According to r2SCAN, an O atom (bonded to 1 In and 3 Zn; 3.61 Å from the defect) at an O vacancy (charge +2; the missing O was bonded to 1 In and 2 Zn; nearest metals Zn at 1.9 Å, Zn at 2.3 Å, In at 2.4 Å, Zn at 3.3 Å and In at 3.3 Å) in InGaZnO4 (amorphous, quench rate = 270 K/ps) (remark: not checked against measurements; a learned potential made the glass; without the cell's charged background, about 0.2 eV higher per unit of positive charge; with the core hole its sign may differ) has an initial-state O 1s binding-energy shift (relative to its element's mean in the defect-free film) of 0.27 eV and an initial-state O 1s binding-energy shift (relative to the same atom without the defect) of 0.04 eV.